{"compound": "gas-phase reaction [ZnMe(OtBu)]2 → 2 ZnMe(OtBu)", "method": "a collision-limit estimate on r2SCAN-D4//PBE0-D3(BJ)", "remark": "not checked against measurements", "upper limit of log10 k∞ (k∞ in s⁻¹) at 200 °C": 2.3, "upper limit of log10 k∞ (k∞ in s⁻¹) at 300 °C": 5.4, "upper limit of log10 k∞ (k∞ in s⁻¹) at 400 °C": 7.5}
{"compound": "Al (single atom) / free-standing pristine 1L 1T-ZrS2", "system": "where it lands", "method": "r2SCAN+rVV10", "remark": "this method missed its lab check", "out-of-plane distance from the center plane of the sheet [Å]": 2.59}
{"compound": "low quartz (silica)", "system": "Ga–H complex (Ga_Si–H_i), charge 0, C1 symmetry", "method": "PBEsol at r2SCAN's lattice", "d(H–O) at the defect [Å]": 0.996, "d(H···O) from the defect H to the closest acceptor it faces [Å]": 2.081}
{"compound": "diamond cubic silicon", "space_group": "Fd-3m", "system": "As interstitial (As_i), net spin 0 μB at charge +3 and 1 μB at charge +2", "method": "HSE06 + one-dimensional multiphonon theory", "remark": "the same atoms are lower as another defect; it has rearranged away from the named sites; one charge is never the lowest (negative U); the carrier changes its orbital on the way; one vibration describes it poorly; such values missed their lab check badly, and real capture can be far faster", "direct multiphonon hole capture cross-section at 300 K, charge state +2 [cm²]": 1.9e-19, "direct multiphonon hole capture cross-section at 150 K, charge state +2 [cm²]": 3.3e-22, "direct multiphonon hole capture cross-section at 450 K, charge state +2 [cm²]": 1.9e-18, "direct multiphonon rate coefficient for hole capture at T = 300 K into the defect with initial charge q = +2 [cm³/s]": 3e-12, "Ea(σp) near 300 K, q = +2 before capture [eV]": 0.17}
{"compound": "gas-phase electron-impact dissociative ionization ZrOF2 + e⁻ → O⁺ + ZrF2 + 2e⁻", "method": "ωB97M-V//ωB97X-D3(BJ)", "remark": "not checked against measurements; a ground state's spin is unsure", "0 K thermochemical threshold energy [eV]": 21.26}
{"compound": "PH3 adsorbed on Al-terminated theta-CuAl2(001)", "method": "optB88-vdW//rev-vdW-DF2", "remark": "the same calculation in rev-vdW-DF2 missed its lab check", "Ead (negative = bound) [eV]": -0.53}
{"compound": "perovskite (SrTiO3)_4 containing 1 substitutional Ba at Sr positions", "system": "(111) film clamped to the lattice of SrRuO3, space group Pm", "method": "DFT-PBEsol", "remark": "not checked against measurements; for one orientation of the dopants", "lowest zone-center optical phonon frequency of the 20-atom cell without LO-TO splitting [cm⁻¹]": 40, "highest optic-mode wavenumber at the Brillouin-zone centre (cell of 20 atoms, LO–TO splitting omitted) [cm⁻¹]": 820}
{"compound": "Ga-doped anatase TiO2 with 2 Ga substituting for Ti and 1 oxygen vacancy per 16 formula units", "system": "lowest arrangement found, stress-free", "method": "HSE06 on r2SCAN+rVV10 geometries", "remark": "the same calculation in r2SCAN+rVV10 missed its lab check; these methods wrongly put other TiO2 phases below rutile", "total energy with respect to the rutile phase [meV per formula unit]": -80.2}
{"compound": "reaction Ir(CH2CHCH2)3(g) + 9/2 N2H4(g) → Ir(s) + 9 HCN(g) + 12 H2(g)", "method": "CCSD(T) with measured sublimation enthalpies", "ΔrH(298 K) [eV]": 5.34}
{"compound": "In2O3 with an amorphous structure", "system": "O atom (of a hydroxyl; neighbours In at 2.14 Å (which has 6 O), In at 2.17 Å (6 O), In at 2.20 Å (5 O); H at 1.044 Å; 1.04 Å from the defect) at interstitial H (charge +1; as a hydroxyl; nearest metals In at 2.5 Å, In at 2.6 Å, In at 2.7 Å, In at 2.7 Å and In at 2.7 Å)", "method": "LAK with a full core hole on r2SCAN geometries", "remark": "such values missed their lab check; a learned potential made the glass", "chemical shift of the O K absorption edge onset vs. the same atom with the defect absent [eV]": 1.52, "O K-edge XAS centroid shift vs. the same atom in the defect-free structure [eV]": 1.86}
{"compound": "N dangling bond (backed by two Si) near the interface of nitrided SiO2 on Si0.75Ge0.25(110) strained to Si", "system": "0.3 Å into the amorphous SiO2 from interface 2, total charge +1, reaction: N-H + H in a bond of the channel → bare N + H2", "method": "HISS", "remark": "one path at one site in one model; a route with other bond changes is lower; not checked against measurements", "ΔE‡ (forward) [eV]": 2.72}
{"compound": "reaction MoBr(CO)(g) + e⁻ → MoBr(g) + CO⁺(g) + 2e⁻", "method": "B2GP-PLYP-D3(BJ)//ωB97X-D3(BJ)", "remark": "not checked against measurements", "0 K thermochemical threshold energy [eV]": 15.47}
{"compound": "the gas-phase dissociation ZrCl(NH2)⁺ → ZrCl⁺ + NH2", "method": "ωB97M-V//ωB97X-D3(BJ)", "remark": "not checked against measurements", "ΔE_diss(0 K) [eV]": 4.48}
{"compound": "*Al(C2H5)Cl → *Al(C2H5) + *Cl on the Al/Rh-terminated RhAl(110) facet", "method": "r2SCAN+rVV10//rev-vdW-DF2", "remark": "this method puts whole depositions too far uphill", "reaction energy relative to isolated adsorbed species, without coadsorbate interactions [eV]": -0.12}
{"compound": "gaseous In(hfac)⁻", "system": "doublet, anion of: (hexafluoroacetylacetonato)indium", "method": "ωB97X-D3(BJ)", "central atom–ligand distance d(In–O) [Å]": 2.159, "O–In–O angle [degrees]": 87}
{"compound": "In-Zn-O in the amorphous phase (In:Zn at. ratio 1:1)", "system": "O atom (bonded to 1 In and 2 Zn; 3.84 Å from the defect) at interstitial H (charge -1; as a hydroxyl; nearest metals Zn at 2.5 Å, Zn at 2.6 Å, Zn at 2.7 Å, In at 2.8 Å and Zn at 3.0 Å)", "method": "HSE06 on r2SCAN geometries", "remark": "such values missed their lab check; a learned potential made the glass; it may ionize in a larger cell; metals trap two of the electrons, and in HSE06 such forms are almost never as stable as charge +1; includes a lasting rearrangement of the glass", "¹⁷O QCC (C_Q) [MHz]": 3.49}